Calculated properties

Task: estimate the PBEsol, harmonic result for LuPtSn [Pnma] (element: Sn).
Answer: PBEsol rms displacement of Sn along one axis at 298 K 0.085 Å